DFT results

Q: What does PBEsol give for manganese telluride (MnTe) (#36) (under biaxial strain of +2.4% in the (100) plane, other dimensions fixed)?
A: The highest Gamma-point phonon wavenumber of the calculated cell is 186.2 cm-1, the largest single-site spin moment (m_max) is 4.209 Bohr magnetons, the E_strain is 9.190 meV atom⁻¹ and the average in-plane normal stress (+ tensile, − compressive) is 2.028 GPa.
In experiments on unstrained MnTe (NiAs type, P63/mmc), the ordered moment is 5 μB (for Mn).

Q: What does MS1 give for Pd1 Sc1 Si1 (#62) (remark: doubtful: it includes the strain energy of another functional's geometry)?
A: The E_form is -0.97 eV/atom.